SnPtNi6 (P4/mmm)
functional: WC
density of states within about 0.4 eV of the Fermi level: 1.249 states/eV per atom
spin polarisation near the Fermi level: -27.87 %
largest spin moment on one atom: 0.706 μB

In2SnS (I-42d), +4.5% biaxial strain in the (001) plane
functional: PBEsol
calculated band gap: 0.00 eV